DFT results

Within GGA-PBEsol, the v_Ir^{0} defect (site 2 of 4) in V2FeIr9 in P4/mmm, no. 123 (48-atom supercell) (remark: not the ground state) is found to have a density of electronic states g(E) within roughly 0.4 eV on either side of the Fermi level of 0.821 states/eV per atom, a spin polarization around the Fermi energy of 2.97 % and a largest atomic spin magnetic moment of 2.761 μ_B. Ba2Rh in P42/mnm was studied in HISS, where its density of electronic states g(E) within roughly 0.4 eV on either side of the Fermi level equals 0.721 states/eV per atom.